Within r2SCAN, ZrCrP (P4/nmm) is found to have a ⟨μ<sub>spin</sub>(Cr)⟩ including induced moments of 2.54 μB.

Sr<sub>3</sub>Fe<sub>2</sub>RhO<sub>9</sub> (P-3m1) was studied in r2SCAN+U, where its ⟨μ<sub>spin</sub>(Fe)⟩ including induced moments equals 4.4 μB and its ⟨μ<sub>spin</sub>(Rh)⟩ including induced moments equals 2.8 μB.